We ran DFT-r2SCAN on CuAlSeS (I212121) (temp. 600 K) and found that its cubic anharmonicity of the forces at classical thermal amplitudes as a percentage of the harmonic term is 28, its four-phonon scattering as a percentage of all scattering of heat-carrying phonons is 23 and its percentage contribution of tunneling to thermal conductivity is 8.